Computed values

Q: What does PET-OMAD-S (machine-learned potential) give for a neutral Al-on-Ga antisite (site 2 of 2) in Al2Ga2InSb5 (space group Cm) (relative to the pure elements, supercell of 30 atoms)?
A: The formation energy is 0.0 eV.

Task: estimate the AM05 result for a neutral Si vacancy in stishovite (SiO2) (Si-rich limit, 24-atom supercell) (remark: doubtful: it includes the strain energy of another functional's geometry).
Answer: formation energy 13.8 eV

Task: estimate the DFT-PBEsol result for a neutral Mg vacancy in ZnMgO2 (space group R-3m) (relative to the pure elements, supercell of 28 atoms).
Answer: formation energy 7.2 eV

Q: What does DFT-PBE give for a neutral Mo vacancy in NbMo (space group Cmmm) (under -1.5% of biaxial strain in the (100) plane, 32-atom cell, Nb-rich) (remark: doubtful: it includes the strain energy of another functional's geometry)?
A: The formation energy is 3.2 eV.

Q: What does PET-OMat-S (machine-learned potential) give for a neutral Sn-on-Co antisite in SnCoRu2 (space group Fm-3m) (relative to the pure elements, supercell of 32 atoms)?
A: The formation energy is -0.5 eV.

Q: What does optB88-vdW give for a neutral Te vacancy (next to 2 Mo and 1 W) in WMoTe4 (space group Pmma) (24-atom cell, from the pure elements)?
A: The formation energy is 3.0 eV.

Task: estimate the PET-OMat-S+D3(BJ) (machine-learned potential) result for a neutral In vacancy in CuInGeSe4 (space group I-4) (35-atom cell, from the pure elements).
Answer: formation energy 2.9 eV

Task: estimate the DFT (r2SCAN) result for a neutral As-on-In antisite in GaInPAs (space group R3m) (relative to the pure elements, supercell of 28 atoms) (remark: doubtful: it includes the strain energy of another functional's geometry).
Answer: formation energy 2.2 eV